Calculated properties

Within DFT (r2SCAN), the (01-15) surface of rhombohedral LaHf3N4 (R-3m) is found to have a surface energy of 1.58 J/m².